hydroxylated α-cristobalite SiO<sub>2</sub>(101) (single silanols, 4.9 OH/nm²), band of the rock of CH3 bonded to Si (mixed with the antisymmetric Si-C stretch of CH3 bonded to Si; the 3rd highest in wavenumber of 3 such; 2 modes per cell) at the reacting site before the step O-SiMe3* + SiCl4 → O-SiCl3* + SiMe3Cl (earlier: SiMe3(NMe2) binds at O-H and loses NMe2 as HNMe2), A<sub>cell</sub> = 1.6 nm²; rev-vdW-DF2 (remark: not checked against measurements; less sure, as it couples to atoms that were held); infrared intensity I<sub>⊥</sub> (per cell, field perpendicular to the surface plane) 0.4 km/mol